With DFT (PBEsol), we obtain for MgTiCuZn [F4̄3m, No. 216] (P = 5 GPa) an electronic density of states near the Fermi level (within about 0.2 eV) of 0.511 states/eV per atom and an average band velocity magnitude at EF of 4.247 10⁵ m/s.

Calculations on La₂Co₂I [P6̄m2, No. 187] with DFT (PBEsol) yield a V/N of 24.2 Å3/atom.

Calculations on AgAlS₂ [P6₃/mmc, No. 194] with r2SCAN meta-GGA yield a density of 4.202 g/cm3, a mean nearest-neighbour distance of 2.372 Å, a lattice constant a of 3.529 Å, a lattice parameter c of 14.57 Å and an average of the 4 shortest interatomic distances from the S site of 2.396 Å. Experimentally, AgAlS2 (chalcopyrite, I-42d) has a density of 3.94 g/cm³.

Calculations on Cd2Be2SSe3 [P3m1] with DFT (PBEsol) yield a C13 of 41.76 GPa, a C33 of 149.9 GPa, a C44 of 16.16 GPa, a polycrystalline Poisson's ratio ν (Hill average) of 0.337, a longitudinal wave velocity of the polycrystalline aggregate of 4.330 km s⁻¹ and a vt (polycrystal) of 2.148 km s⁻¹.